First-principles data

Crystal & Symmetry & Case & Method & Remark & Result \\
\hline
SiFI2(ads) → SiI2(ads) + F(ads) on CoSi(100) with mixed Co/Si termination & - & - & rev-vdW-DF2 & - & r(F···Si) of the scissile bond in the transition structure 2.50 Å; magnitude of the imaginary frequency at the transition state in the rigid-slab approximation 179 1/cm; net Bader charge of the adsorbate at the transition state -0.49 e; ZPE correction to the forward barrier -0.04 eV \\
cyclo[C(CH$_{2}$CH$_{3}$)(SiI$_{2}$)CHCHCHCH](ad) → C2H5C5H4(ad) + SiI$_{2}$(ad) step on the mixed Ru/Si termination of CsCl-type RuSi(110) & - & - & optB88-vdW//rev-vdW-DF2 & the same calculation in rev-vdW-DF2 missed its lab check & barrier height from the adsorbed reactant to the transition state 1.13 eV \\
single gas-phase pair of neutral N and Te atoms & - & lowest state found, a positive value means Te is the positive end of the dipole & scalar-relativistic r2SCAN & - & μ at 0.15 Å separation -1.46 D; μ at 0.2 Å separation -1.86 D; μ at 0.25 Å separation -2.35 D; μ at 0.3 Å separation -2.75 D; μ at 0.35 Å separation -3.51 D; μ at 0.4 Å separation 2.32 D \\
Os2Al3 & I4/mmm & interstitial Os & PBEsol + dilute-defect thermodynamics & not checked against measurements & low-temperature effective formation energy at exact stoichiometry 6.93 eV \\
non-crystalline InGaZnO$_{4}$ & - & O atom (bonded to 2 In and 1 Ga; to 2 In, 1 Ga and 1 Zn without the defect; 2.88 Å from the defect) at an O vacancy holding one H (charge +1; as H on metal; the missing O was bonded to 1 In, 2 Ga and 1 Zn; nearest metals Zn at 2.0 Å, Ga at 2.2 Å, In at 2.3 Å, Zn at 3.3 Å and Ga at 3.4 Å) & r²SCAN & not checked against measurements; a learned potential made the glass; includes a lasting rearrangement of the glass; without the cell's charged background, about 0.2 eV higher per unit of positive charge; with the core hole its sign may differ & initial-state oxygen 1s core-electron binding energy minus its mean value in the film without defects 0.42 eV; initial-state contribution to the O 1s binding energy shift, referenced to the same atom with no defect present 0.26 eV \\
α-quartz SiO$_{2}$ & - & Ge substitutional on Si adjacent to an O interstitial, charge -1, spin 1/2, about C1 symmetry, nucleus: O with 1 Si at 1.60 Å and 1 Ge at 1.76 Å, 2.65 Å from the atom with the most spin & HSE & - & l = 1 component of the spin population in the atom's PAW sphere -0.003 electrons \\
(33$\bar{6}$8)[1$\bar{1}$00] symmetric tilt GB in hcp Ru & - & - & LAK + Landauer transport & the same calculation in r2SCAN missed its lab check & Sharvin-corrected specific resistance 0.667 fΩ m²; electron reflection coefficient R (mean) 53.6 %; areal Landauer conductance 0.8033 ×10¹⁵ S/m² \\
gaseous RuCl(NH2) & - & name: amidochlororuthenium & ωB97M-V//ωB97X-D3(BJ) & not checked against measurements; not a one-electron transition, so may not be a spectrum's first strong band & anion vertical detachment energy 2.02 eV \\
non-polar orthorhombic Hf$_{0.5}$Zr$_{0.5}$O$_{2}$ (space group Pbcn) & - & epitaxially strained to the (001) plane of the polar phase at -2% biaxial strain, in its own lowest-energy orientation, single Hf$_{16}$Zr$_{16}$O$_{64}$ SQS & r²SCAN & not checked against measurements & energy difference from the polar Pca2_1 film, E − E$_{film}$(Pca2_1) 10.7 meV per formula unit \\
beta-Si$_{3}$N$_{4}$ & - & interstitial Ta, charge -2, spin 1/2, about C1 symmetry, nucleus: Ta with 5 N at 2.39 to 2.69 Å and 3 Si at 2.46 to 2.70 Å, part of the defect and with the most spin & PBEsol on HSE06 geometries & transition-metal guests' couplings missed their lab check; a lower, rearranged state exists; the orbital term is left out, and may be large; the isotropic part lacks core polarization & ¹⁸¹Ta anisotropic hyperfine parameter b (A∥ = a + 2b) -21.5 MHz \\
RP-phase Ca$_{2}$TiO$_{4}$ & - & (001) film at 0% biaxial strain, space group Pbca, the ideal Ruddlesden-Popper cell's axes a ≤ b, single domain at 0 K and fixed strain & GGA-PBEsol & the same calculation in r2SCAN+rVV10 missed its lab check & average static permittivity ⟨ε$_{s}$⟩ 63.3; static dielectric constant ε$_{s}$ normal to the film plane 18.6; a-axis static dielectric constant 85.6; static dielectric constant along b 85.6; zero-frequency relative permittivity for E ∥ c 18.6 \\
bare Si(100), with buckled dimers (p(2×2)) & - & surface Si atom (bonded to H and 3 Si; 0.3 Å below the adsorbate-free surface's top heavy atom) beside reacted HCl (split into Cl (on Si) and H (on Si)), coverage 0.85 per nm² & r2SCAN+rVV10 & other products may be lower & interatomic distance between bonded Si and H atoms 1.49 Å; minimum Si–Si bond length 2.36 Å; longest Si–Si bond length 2.41 Å \\
gaseous NbCl & - & name: niobium monochloride & binary-encounter-Bethe (BEB) theory on Hartree-Fock orbitals with an ωB97M-V threshold & not checked against measurements; Hartree-Fock's electronic state may differ from DFT's & total electron-impact ionization cross section Q$_{ion}$(50 eV) 9.06 Å²; total electron-impact ionization cross section Q$_{ion}$(70 eV) 9.12 Å²; total electron-impact ionization cross section Q$_{ion}$(100 eV) 8.58 Å²; total electron-impact ionization cross section Q$_{ion}$(200 eV) 6.54 Å²; total electron-impact ionization cross section Q$_{ion}$(500 eV) 3.74 Å²; total electron-impact ionization cross section Q$_{ion}$(1000 eV) 2.24 Å² \\
orthorhombic iridium silicide (IrSi) & Pnma, No. 62 & freestanding nanowire (growth direction [010], diameter 0.58 nm), modeled as a periodic Ir$_{3}$Si$_{3}$ cell of 6 atoms & r²SCAN & magnetic here, unlike the bulk, perhaps spuriously; its moments gain little, and may vanish with more k-points & highest atom-resolved magnetic moment 0.15 μB; minimum local magnetic moment (negative if antiparallel to the largest) 0.00 μB; sum of local magnetic moments per 6-atom cell 0.29 μB \\
SiH4 adsorbed on bare Pd(111) & - & coverage 0.95 per nm², reacted: split into SiH (on Pd) and 3 × H (on Pd), 3 Si-H bonds opened & RPBE & - & closest bonding distance of adsorbate Si to surface Pd 2.25 Å \\
tantalum atom replacing tungsten next to a missing selenium atom in a free-standing 2H-WSe$_{2}$ monolayer & - & - & r2SCAN+rVV10 & a lower bound, as the guest's own compounds aren't counted; not checked against measurements & neutral defect formation energy (W-rich, Ta from bcc Ta) 1.26 eV; neutral defect formation energy (Se-rich, Ta from bcc Ta) 0.45 eV \\
F impurity at the Σ9 (221)[1$\bar{1}$0] symmetric tilt grain boundary in face-centered cubic Ir & - & 1 solute atom per 0.89 nm² & GGA-PBEsol & the same calculation in r2SCAN missed its lab check & segregation energy at the most stable site, relative to a substitutional site in bulk Ir (negative = favorable segregation) -1.73 eV \\
fluorinated α-Al2O3(0001), with 15.3 F per nm² & - & reaction Al(C2H5)* + F* + Zn(C2H5)2(g) → Al(C2H5)2* + ZnF(C2H5)(g) at a top Al atom (originally bonded to 3 O and 3 F), 1.37 nm² cell & r2SCAN+rVV10 & not checked against measurements & energy of reaction for ligand uptake 2.26 eV \\
4H-SiC(0001), with one H on each top Si atom, after adsorbing 3.1 HF per nm² & - & removal of one surface atom as SiF(g), A = 0.98 nm² per surface cell & rev-vdW-DF2//r2SCAN+rVV10 & not checked against measurements; a rebuilt layer, which a real surface needn't reach; an upper bound; on the hexagonally stacked one of this polytype's two terraces & energy of removal at the most favourable site found, using surface ligands where any are needed 8.58 eV \\
Nb_Mo in free-standing monolayer 2H-MoTe$_{2}$ & - & - & r2SCAN+rVV10+SOC & such values missed their lab check & (0/−1) charge transition level above the VBM 0.31 eV; (0/−1) charge transition level below the CBM 0.73 eV; ε(0/-1) − E$_{vac}$ -4.64 eV \\
a-HfO$_{2}$ (6.7 OH/nm²) & - & HfCl4 adsorbed on a full inhibitor layer of ethanethiol (bound by EtSH + OH* → C2H5S* + H2O; 3.3 per nm²), slab cell with a surface area of 1.19 nm² & HSE06-D3(BJ)//r2SCAN+rVV10 & not checked against measurements; includes a rearrangement of the surface; one patch of a glass that a learned potential made & energy change on adsorption of the intact molecule (negative if bound) -1.65 eV \\
gas-phase dissociative electron attachment e⁻ + TeH(NEtMe) → TeH⁻ + NEtMe & - & - & ωB97M-V//ωB97X-D3(BJ) & not checked against measurements & thermochemical threshold at 0 K -0.38 eV \\
gas-phase reaction SiF3(NEtMe) → SiHF3 + MeN=CHMe & - & - & PBE0-D3(BJ) & - & imaginary frequency of the transition state (absolute value) 699 1/cm; R$_{TS}$(C-H) for bond breaking 1.847 Å; R$_{TS}$(Si-N) for bond breaking 1.815 Å; interatomic distance between silicon and hydrogen in the transition state, for the bond that forms 1.644 Å \\
BN & F-43m & interstitial Ni, neutral & GGA-PBEsol & rough, as a distortion around the defect is nearly unstable & Ni–B stretching force constant for the 4th nearest B atom 6.2 eV/Å² \\